* InGa2P3 [Imm2], under an applied pressure of 1 GPa: GFN1-xTB (tight binding) volume 23.1 Å³ per atom